Formula, Symmetry, Theory, N(EF) [states/eV per atom]
SrNbO3 (strontium niobium oxide), Pm-3m, DFT-PBEsol, 0.241